crystal, symmetry, case, theory, result, measured
TiNiZnIn, F-43m, "(110) surface, 6.6 Å film", WC, surface energy 1.52 J/m2, -
B2 TiRu, -, -, HSE12, density of states within about 0.4 eV of the Fermi level 0.133 states/eV per atom, -
trigonal Sr₃Mn₂FeO₉, P3m1, -, r²SCAN, lattice constant a 5.387 Å; lattice constant c 6.590 Å, -
orthorhombic BaCaGa₆SiGe, Amm2, -, r²SCAN, density 5.440 g/cm³; mean distance to the nearest neighbour 2.717 Å; lattice constant a 6.479 Å; lattice constant b 6.496 Å; lattice constant c 10.10 Å; mean distance from Ba to its 18 nearest neighbours 3.487 Å, -
zinc-blende BeS, -, "germanium replacing sulfur (Ge(S)), 1 of 27 replaced", r²SCAN, theoretical widest gap near the Fermi level 1.350 eV; theoretical gap between filled and empty levels 0.000 eV, undoped BeS (F-43m): band gap = 5.5 eV
tetragonal Zn₂SiO₄, I-42m, -, rigid-ion Morse (force field), bulk modulus 112 GPa, -
orthorhombic WCoPt₂, Cmcm, -, r²SCAN, mean distance from Pt to its 12 nearest neighbours 2.732 Å, -
PbZrO3, Imma, "Sc substituting for Zr, 1 in 6", PBEsol, substitution energy 1.92 eV, -
trigonal CsLiSnCl₆, P312, -, HSE06, energy of formation -1.50 eV/atom, -
monoclinic ordered GaP₀.₅Sb₀.₅, C2/m, "(0 1 0) surface plane, film thickness 5.5 Å", HISS, work function 4.20 eV, -
tetragonal Ta₅Mo₄Co, P4/mmm, -, MACE-MPA-0 (machine-learned potential), bulk modulus 248 GPa, -
tetragonal CrMn₂Pt, P4/mmm, -, PET-OMat-S (machine-learned potential), energy of formation -0.21 eV/atom, -